DFT results

Na3Sr(BO3)2 (No. 164) by r2SCAN → current spin polarisation P -100 %
FeO(O2)(SO4) (P-1) by r²SCAN+rVV10 → current spin polarisation P 100 %
CsCeFeSe3 (No. 63) by r²SCAN+rVV10 → current spin polarisation P -100 %
CsFeUSe3 (Cmcm) by r²SCAN+rVV10 → current spin polarisation P -100 %
CsMn4S8 (No. 166) by r²SCAN+rVV10 → current spin polarisation P -34 %
PuSn2I6 (No. 12) by r²SCAN+rVV10 → current spin polarisation P -40 %
PuHfCl6 (No. 12) by r²SCAN+rVV10 → current spin polarisation P 100 %
CsUSeS (No. 160) by r²SCAN+rVV10 → current spin polarisation P 100 %